Calculated properties

| Crystal | Symmetry | Case | Method | Result |
|---|---|---|---|---|
| FeCoPdNi | Pmmm | Cu substituting for Co, 12.5% Cu | PBEsol | unit cell dimension a 3.567 angstrom; lattice constant b 3.598 angstrom; c-axis lattice parameter 3.680 angstrom; ⟨dNN⟩ (dopant site, 12-fold coordination) 2.577 angstrom; change in cell volume per atom 0.262 % |
| SnSi7 | P3m1 | arsenic atom occupying a tin lattice site (AsSn), substitution level 1/4 | PBEsol | substitution energy -0.18 eV |